When a surface Ru atom (bonded to O and 9 Ru, and to C and W of the adsorbate; 1.1 Å below the adsorbate-free surface's top heavy atom; one of 2 alike) beside reacted W(CO)6 (split into C5O5W (on Ru) and CO (on Ru)) on Ru(0001), with a quarter layer of O in hcp hollows (2×2) (coverage 0.99 per nm²) is calculated with r2SCAN+rVV10 (remark: other products may be lower), the d(Ru–O) is 2.05 Å, the minimum Ru–Ru bond length is 2.64 Å, the maximum bond distance r_max(Ru–Ru) is 2.82 Å, the length of the Ru-C bond to the adsorbed species is 2.33 Å and the length of the Ru-W bond to the adsorbed species is 2.74 Å.